{"formula": "Si(110), with one H on each top Si atom", "case": "etch step (*Si)SiF3 + HCl(g) → *SiH + SiClF3(g) (HCl breaking the last Si-Si back bond; once the site has reacted with 2 HF), 1.25 nm² cell", "xc": "rev-vdW-DF2//r2SCAN+rVV10", "remark": "not checked against measurements; may include the relief of strain in an etched pit", "reaction energy (from the separated reactants to the separated products) [eV]": -1.94, "reaction energy (from the separated reactants to the adsorbed products, before desorption) [eV]": -2.21, "desorption energy of the gaseous product [eV]": 0.27}
{"formula": "aqueous-phase reaction Ce(C₂H₅O₇P₂)(H₂O)₆ → Ce(C₂H₄O₇P₂)(H₂O)₄⁻ + 2 H₂O + H⁺", "case": "ligand, in any protonation state: 1-hydroxyethane-1,1-diphosphonate", "xc": "PBE0-D3(BJ)/SMD//B3LYP-D4 with no outer waters and a literature proton hydration energy", "remark": "the same calculation in ωB97M-V/SMD missed its lab check; the method's mean absolute error on like measurements is 4.1 log units", "pKa at 25 °C": 11.3}